According to revPBE, HfPbSi2O8 (space group Imm2, no. 44) (at 5 GPa) has an electron effective mass m* of 0.29 m_e.

According to DFT (LDA), LuZn3PAs2 (space group P-6m2, no. 187) (+1% uniaxial strain along [0001]) has an electron effective mass m* of 0.09 m_e.